Formula & Case & Functional & Remark & Result \\
\hline
pristine (0001) facet of α-phase Al2O3 & surface Al atom (bonded to 3 O, and to Cl of the adsorbate; 0.4 Å above the adsorbate-free surface's top heavy atom; Al-O 1.72 to 1.76 Å, Al-adsorbate Cl 2.20 Å) beside intact adsorbed SnCl4, surface coverage 0.73 nm⁻² & PBEsol ΔSCF on r2SCAN+rVV10 geometries & its lab check passed, but had no case like this; partly dissociated, with a bond stretched by over 18%; at best metastable, as a reacted form is lower & Al 2p3/2 BE shift from the substrate signal -0.21 eV \\
bare AlN(10-10) & surface Al atom (bonded to H and 3 N; 0.1 Å below the adsorbate-free surface's top heavy atom) beside intact adsorbed SiH2I2, coverage 1.08 per nm² & r2SCAN ΔSCF on r2SCAN+rVV10 geometries & its lab check passed, but had no case like this; at best metastable, as a reacted form is lower & Al 2p3/2 BE shift from the substrate signal 1.02 eV; Al 2p3/2 CLS in the initial-state approximation, relative to the substrate peak 1.01 eV; Al 2p3/2 final-state shift vs. the substrate line 0.01 eV \\